| Formula | Space group | Theory | B_0 [GPa] |
|---|---|---|---|
| Sc5Sn3 | P63/mcm | r2SCAN+rVV10 | 80 |
| ZnMn2Se4 | Fd-3m, No. 227 | r2SCAN meta-GGA | 68 |